First-principles data

PET-OMat-S (machine-learned potential) predicts that PbAs2O6 [P-31m] has a volume of 13 A^3/atom.

AM05 predicts that CsAgSnCl6 [P312] (+6.75% shear strain between [11-20] and [1-100]) has a computed E_gap of 1.9 eV.

HSE06 hybrid DFT predicts that Ca3Mg3N4 [C2] has a computed E_gap of 1.7 eV.

PET-OMat-S (machine-learned potential) predicts that HfNbPd [P4/nmm] has a lowest zone-center optical phonon frequency (negative if imaginary) of 52.39 cm-1.

PET-MAD-S 1.6 (machine-learned potential) gives RhGaS [Pmn2_1] (-1% uniaxial strain along [010]) (remark: without LO-TO splitting) a top zone-centre optical mode of 386 cm-1.

r2SCAN meta-GGA gives CaCuAl [P-62m] an a of 7.023 angstrom, a cell parameter along the c axis of 4.163 angstrom, a D_calc of 3.659 g/cm³ and an avg. NN distance r_NN of 2.761 angstrom.

HSE12s gives CoNiZnGa [I-4m2] a volume of 12 A^3/atom.

DFT (PBEsol) predicts that CdHgZnTe3 [Cm] has a ΔE_f of -0.3 eV atom⁻¹.

r2SCAN meta-GGA gives ordered Ba0.25Ca0.75Sn2 [R32] a ΔE_f of -0.4 eV atom⁻¹.

HISS predicts that Li3VSe2Te2 [Cmm2] has a volume of 33 A^3/atom.

HSE06 hybrid DFT gives La3In2Ga [P-3m1] a stiffness matrix element C33 of 113.9 GPa, a stiffness matrix element C44 of 25.23 GPa, a Poisson's ratio (Voigt–Reuss–Hill average) of 0.274, a longitudinal sound speed in the polycrystalline material of 3.666 km/s, a v_t (polycrystal) of 2.044 km/s and a θ_D from elastic constants of 219.1 K.

DFT-LDA gives Sn3Cu2In [P-6m2] a ΔE_f of 0.1 eV atom⁻¹.

DFT (PBEsol) gives ordered BaPtZn0.75Cd0.25 [Imm2] a density of states within about 0.4 eV of the Fermi energy of 0.455 states/eV per atom, a maximum zone-centre vibrational frequency of the computational cell of 199.9 cm-1 and an energy relative to the composition-weighted average of BaPtZn and BaPtCd in their P63/mmc forms of 4.577 meV per atom.

r2SCAN meta-GGA predicts that Cu2ZnGeTe4 [I-4] (+2% uniaxial strain along [100]) has a lowest zone-center optical phonon frequency (negative if imaginary) of 56.24 cm-1.

r2SCAN meta-GGA gives BaSr2SnN [P4/mmm] a volume of 30 A^3/atom.

MACE-MPA-0 (machine-learned potential) predicts that RbKS5 [Cm] (at 1.5 GPa) has a volume of 29 A^3/atom.

TM predicts that half-Heusler MgPtSb has a density of states within about 0.4 eV of the Fermi energy of 0.420 states/eV per atom.

DFT (PBEsol) gives In2GaAsSb2 [P-4m2] (at 4 GPa) a volume of 28 A^3/atom.

PET-OMAD-S (machine-learned potential) predicts that HfGaAl [P-6m2] has a volume of 17 A^3/atom.

r2SCAN meta-GGA gives V2H [C222] (on the lattice of Ta2H) an avg. NN distance r_NN of 1.987 angstrom and a mean V-site bond distance (CN = 2) of 1.987 angstrom.

optB88-vdW gives Al3NP2 [P3m1] (at 10 GPa) a computed E_gap of 0.3 eV.

MACE-MPA-0 (machine-learned potential) gives WTaNbAl9 [Fmm2] a K_0 of 160 GPa.

DD-r²SCANH gives TlTeS [P1] (+2.25% biaxial strain in the (001) plane, other dimensions held) a computed E_gap of 1.8 eV.

DFT (PBEsol) gives Li2AgAuTiS4 [I222] a volume of 20 A^3/atom.